Computed values

[r2SCAN] In₅Rh₆Zn in Cmmm, No. 65: ρ = 10.92 g cm⁻³, decomposition energy ΔEd (compound minus competing phases) = -5 meV/atom, cohesive energy Ec = 4.36 eV/atom, total density of states (TDOS) at EF = 0.21 per eV per atom